ωB97X-D3(BJ) predicts that gaseous PCl3 (name: phosphorus trichloride) has a central atom–ligand distance d(P–Cl) of 2.039 Å and a Cl–P–Cl angle of 100 deg.
RPBE + transition-state theory with r²SCAN vibrations gives V_TiV_Si in TiSi2 [Fddd] (a < b < c) (remark: the same calculation in r2SCAN missed its lab check on diffusion in compounds; a lower path may exist) a log10(D_defect,b / cm² s⁻¹) at 300 °C of -14.7.
HSE06-D3(BJ)//r²SCAN+rVV10 predicts that the etch step (*NH)2(*O)Si(OH) + HF(g) + H2O(g) → (*NH)(*O)SiF(OH) + *NH2 + H2O(g) (HF breaking the Si-N back bond, with H2O as the proton's relay) on amorphous Si2N2O with 1.7 × 10¹⁴ NH2/cm², 3.4 × 10¹⁴ OH/cm² and 3.4 × 10¹⁴ NH/cm² (attack on the 1.73 Å bond of the Si with pre-reaction bonds to O (1.62, 1.66 Å) and N (1.70, 1.73 Å), in a cell of 1.18 nm²) (remark: its edge-sharing tetrahedra may be unusually reactive; one patch of a glass that a learned potential made; one site of one small amorphous model; the surface is metastable, as it has a lower form) has a theoretical band gap Eg of the thin slab after reaction (surface states included, any gas-phase product removed) of 5.22 eV, a top of the slab's occupied states relative to vacuum at the end of the step, with any evolved gas removed of -6.29 eV and an E_LUMO − E_vac of the slab (after the step, any gaseous product desorbed) of -1.07 eV.
r²SCAN gives interstitial hydrogen at a coherent (10-11) twin boundary in Ru [P6_3/mmc] a QTAIM charge of H at the energetically most favorable site in the fault of -0.23 e, a nearest-neighbor distance of H at the most stable fault site of 1.922 Å, a Bader charge on H in the bulk-like region far from the fault of -0.23 e, a nearest-neighbor distance of H far from the fault of 1.929 Å and a relaxation volume far from the fault of 2.2 Å³.
B2GP-PLYP-D3(BJ)//ωB97X-D3(BJ) gives the gas-phase dissociative ionization e⁻ + Rh(OMe) → Rh + OCH3⁺ (rearranged) + 2 e⁻ (remark: not checked against measurements; a ground state's spin is unsure; an atom's spin-orbit lowering may be too small) a thermochemical onset at 0 K of 9.66 eV.
r²SCAN predicts that an O atom (bonded to 1 Ga and 3 Zn; 3.21 Å from the defect) at an O vacancy holding two H (charge +2; as one H on metal and a hydroxyl; the missing O was bonded to 3 In and 1 Zn; nearest metals Zn at 1.9 Å, In at 2.0 Å, In at 2.3 Å, In at 2.9 Å and Zn at 3.7 Å) in amorphous In-Ga-Zn oxide (In:Ga:Zn = 1:1:2) (remark: not checked against measurements; a learned potential made the glass; without the cell's charged background, about 0.2 eV higher per unit of positive charge; with the core hole its sign may differ) has an initial-state O 1s core-level shift (CLS) from the mean O binding energy in the defect-free film of 0.25 eV and a defect-induced initial-state shift in the O 1s binding energy of the same atom of 0.07 eV.
HSE06 predicts that the (P_Si–H_i) defect complex in zinc blende SiGe (an ordered alloy, charge +1, spin 1/2, about C3v symmetry, nucleus: H with 1 P at 1.50 Å and 1 Ge at 1.85 Å, part of the defect, 1.85 Å from the atom with the most spin) (remark: this charge is never the stable one; rough, as it's sensitive to the k-mesh) has a ¹H isotropic hyperfine coupling constant of -52.6 MHz and an electron–nuclear dipolar coupling A_dip of ¹H (A∥ = A_iso + 2A_dip) of 19.5 MHz.
ωB97M-V//r²SCAN+rVV10 gives AlMe2Cl adsorbed on GaN(0001), with three F for every four top Ga atoms (coverage 0.95 per nm², reacted: split into AlC2H6 (on F and Ga) and Cl (on Ga), 1 Al-Cl bond opened) (remark: not checked against measurements; the slab has an unscreened polarization field; counts from the monomer, though the vapour can be largely dimers; other products may be lower) a reaction energy for chemisorption from the gas, with reaction at the surface (negative = exothermic) of -3.98 eV.
rev-vdW-DF2 predicts that a layer of CH3 adsorbates on the mixed Sc–Si termination of ScSi(010) (axis convention c < a < b) (A = 1.16 nm²) has a work function Φ at 6.9 nm⁻² of 4.33 eV, a mean Bader partial charge summed over each adsorbate, at 6.9 adsorbates per square nanometer of -0.61 e, a work function Φ at 8.6 nm⁻² of 4.58 eV, a mean Bader partial charge summed over each adsorbate, at 8.6 adsorbates per square nanometer of -0.59 e, a work function Φ at 13.8 nm⁻² of 4.52 eV and a mean Bader partial charge summed over each adsorbate, at 13.8 adsorbates per square nanometer of -0.64 e.
transition-state theory on PBEsol with r²SCAN+rVV10's prefactor predicts that a single P adatom on Mo(110) (remark: the same calculation in r2SCAN+rVV10 missed its lab check on barriers) has a rate constant k_hop(25 °C) per path, easiest direction of 0.021 s⁻¹, a rate constant k_hop(100 °C) per path, easiest direction of 16 s⁻¹, a rate constant k_hop(250 °C) per path, easiest direction of 29000 s⁻¹ and a rate constant k_hop(400 °C) per path, easiest direction of 1.9e+06 s⁻¹.
RPBE at r²SCAN's lattice gives Ge on Si's site next to interstitial O in alpha-quartz SiO2 [P3221] (charge -1, C1 symmetry) an O-Si bond distance at the defect site of 1.812 Å.
ωB97M-V//r²SCAN+rVV10 predicts that the reaction OH* + HexSH → C6H13S* + H2O (HexSH = hexanethiol) on amorphous HfO2 surface with an OH density of 6.7 nm⁻² (supercell area of 1.19 nm²) (remark: not checked against measurements; one patch of a glass that a learned potential made) has a reaction energy from the separated reactants to the adsorbed products of -1.34 eV, a reaction energy including product desorption, relative to the separated reactants of -0.45 eV and a gaseous product desorption energy of 0.89 eV.
r²SCAN predicts that Br on O's site in bixbyite In2O3 [Ia-3] (in its lowest form at each charge) (remark: the supercell may bias an open shell's anisotropy; not checked against measurements) has a minimum principal component of the elastic dipole tensor, charge state +2, Fermi level at the valence band maximum (positive for expansion) of 14.0 eV, a middle eigenvalue of the elastic dipole tensor, charge state +2, EF at the valence band maximum (positive for lattice expansion) of 16.7 eV and a P1 in the +2 charge state for EF = Ev (elastic dipole principal values ordered P1 ≥ P2 ≥ P3, positive for dilatation of the crystal) of 25.4 eV.
ωB97M-V/SMD//B3LYP-D4 with no outer waters predicts that [Ga(C3H5O3)(H2O)4]²⁺(aq) (octahedral, singlet, ligand bound by 1 alcohol OH and 1 carboxyl O, protonated at coordinated alcohol O; ligand, in any protonation state: L-lactate) has an intrinsic atomic orbital (IAO) charge of the Ga atom of 1.40 e, an intrinsic atomic orbital charge on the L-lactate ligand of -0.4 e, a mean IAO charge of the aqua ligands of 0.25 e and a maximum hydrogen IAO charge of 0.460 e.
r²SCAN-D4//ωB97X-D3(BJ) gives gaseous IrCl3Br (name: bromotrichloroiridium) (remark: a ground state's spin is unsure) an electronic energy of the S = 1/2 state relative to the S = 3/2 state of 0.31 eV.
ωB97M-V without VV10//ωB97X-D3(BJ) gives gaseous Ge(OH)(Me-amd) (name: (N,N'-dimethylacetamidinato)(hydroxo)germanium) a μ_tot of 5.06 D.
rev-vdW-DF2 gives the reaction MoF* → Mo* + F* on Si-terminated Mo3Si(110) (remark: this method missed its lab check; the saddle has no imaginary mode on a rigid slab; an earlier saddle may be higher) an ETS − EIS, with the adsorbed reactant as initial state of 1.07 eV.
HSE06 predicts that the Ta_i defect in bixbyite Dy2O3 has a Ta–O nearest-neighbour bond length for charge -1 of 2.31 Å.
r²SCAN-D4//ωB97X-D3(BJ) predicts that the SH⁺ + H + 2e⁻ channel in electron ionization of gaseous H2S (remark: not checked against measurements) has a thermochemical onset at 0 K of 14.14 eV.
B2GP-PLYP-D3(BJ)//ωB97X-D3(BJ) predicts that ion-pair production in the gas phase (e + RhBr(CO) → Rh(CO)⁺ + Br⁻ + e) (remark: not checked against measurements) has a thermochemical onset at 0 K of 7.39 eV.
ωB97M-V/SMD//B3LYP-D4 gives the first transition state in the aqueous oxidation of the Si-Ge bond of Si(GeH3)(OH)2-GeH3 (a cluster model of SiGe) by H2O2 with NH3 (3 further explicit waters, etchant at 1 mol/L, its parts already together, multistep oxidation; at this point: Si-O forms and H transfer) a Si-Ge Wiberg bond order (bond to the leaving group) of 0.92, a charge of the central Si in Knizia's intrinsic atomic orbital scheme of 1.13 e, an IAO-derived partial atomic charge on the Ge being displaced of 0.16 e and a forming-bond Si–O Wiberg index of 0.07.
a collision-limit estimate on r²SCAN-D4//PBE0-D3(BJ) gives the gas-phase reaction Ga(hfac) → Ga + hfac (hfac: hexafluoroacetylacetonato) (remark: not checked against measurements) a common logarithm of an upper bound on the high-pressure-limit rate constant in s⁻¹ at 200 °C of -31.7, a common logarithm of an upper bound on the high-pressure-limit rate constant in s⁻¹ at 300 °C of -23.1 and a common logarithm of an upper bound on the high-pressure-limit rate constant in s⁻¹ at 400 °C of -17.1.
r²SCAN gives antipolar orthorhombic (Pbca) HfO2 with Sc on 6.25% of the cation sites, compensating vacancies on 1.56% of the O sites and uncompensated vacancies on 1.56% of the O sites (stress-free, one quasi-random Hf30Sc2O62 cell) (remark: not checked against measurements) a min(apc, bpc, cpc) of 5.007 Å, an intermediate axis length of the pseudocubic unit cell of 5.063 Å and a longest pseudocubic axis of 5.222 Å.
r²SCAN gives an In atom (neighbours O at 2.05, 2.10, 2.13, 2.13 and 2.25 Å; nearest metal Ga at 2.86 Å; 2.65 Å from the defect) at interstitial H (charge +1; as a hydroxyl; nearest metals In at 2.5 Å, In at 2.6 Å, In at 2.7 Å, Zn at 2.9 Å and Ga at 3.2 Å) in a-InGaZnO4 at a low density of 4.75 g/cm³ (remark: such values missed their lab check, which had only other elements; a learned potential made the glass) a ¹¹⁵In quadrupole coupling C_Q (eQV_zz/h) of 312 MHz and an asymmetry parameter η of the electric field gradient tensor of 0.39.
rev-vdW-DF2//r²SCAN+rVV10 gives the reaction Mo(NMe2)4 → Mo(NMe2)3* + NMe2* (Mo(NMe2)4 = tetrakis(dimethylamido)molybdenum) at a full inhibitor layer of butanethiol (bound by BuSH → C4H9* + S* + ½ H2; 2.7 per nm²) on bare tungsten(110) (supercell area of 1.48 nm²) (remark: not checked against measurements; the inhibitors move aside, over an unknown barrier) a reaction energy from the separated reactants to the adsorbed products of -0.40 eV.
r²SCAN gives a Zn atom (bonded to 4 O; 2.89 Å from the defect) at interstitial H (charge +1; as a hydroxyl; nearest metals Zn at 2.3 Å, Zn at 2.4 Å, Zn at 2.4 Å, Zn at 2.5 Å and Zn at 2.9 Å) in amorphous oxide of In and Zn in the atomic ratio 1:5 (remark: not checked against measurements; a learned potential made the glass; includes a lasting rearrangement of the glass; without the cell's charged background, about 0.2 eV higher per unit of positive charge; with the core hole its sign may differ) an initial-state Zn 1s core-level shift (CLS) from the mean Zn binding energy in the defect-free film of 0.20 eV and a defect-induced initial-state shift in the Zn 1s binding energy of the same atom of -0.21 eV.
rev-vdW-DF2 gives SiH2CH2CHCH2* dissociation to SiHCH2CHCH2* + H* on Ni-terminated δ-Ni2Si(100) (cell axes ordered b < a < c) (remark: not checked against measurements) a reaction energy for separately adsorbed reactants and products of 0.41 eV.
r²SCAN on r²SCAN+rVV10 geometries gives intact adsorbed HBr on RuAl(110) (clean surface) (coverage 1.00 × 10¹⁴ cm⁻²) (remark: at best metastable, as a reacted form is lower) a work function with the adsorbate present of 4.26 eV.
LDA gives P42/nmc-phase Hf0.5Zr0.5O2 whose cation sites are 6.25% Ga and whose O sites are 1.56% vacant, the vacancies compensating the dopant (lattice-matched to the polar phase's (111) plane under -3% biaxial strain, own minimum-energy orientation, cation disorder from a single Hf15Zr15Ga2O63 SQS) (remark: the same calculation in r2SCAN+rVV10 missed its lab check; the tetragonal cell is distorted, and is tetragonal only on average) an energy relative to the antipolar Pbca film of -46.9 meV per formula unit.
r²SCAN+rVV10 gives the reaction Ga* + 3 F* + 2 HCl(g) → Ga vacancy + GaFCl2(g) + 2 HF(g) at a top Ga atom (originally bonded to 5 F) on amorphous GaF3 (1.39 nm² cell) (remark: this method missed its lab check on which materials etch; one site of one small amorphous model) a ΔE_rxn per atom removed (overall reaction) of 2.31 eV.
PBEsol gives the Ru adatom on Ru/Si-terminated Pnma Ru2Si(010) (unreconstructed surface) (remark: not checked against measurements; its lowest form is Ru on Si's site plus Si adatom; this ideal face wouldn't be stable in equilibrium) an E_f^eff at 300 °C (relative to stoichiometric bulk) of 1.30 eV.
transition-state theory on r²SCAN+rVV10 gives tetrakis(dimethylamido)hafnium adsorbed on a full inhibitor layer of pyridine (bound by pyridine → C5H4N* + ½ H2; 4.5 per nm²) on clean (100)-oriented TiN surface (surface cell area 1.78 nm², p = 10 Pa) (remark: not checked against measurements; with estimated vibrations) a log10(equilibrium coverage) of the molecularly adsorbed species at 250 °C, as a fraction of sites and with reactions neglected of -9.6.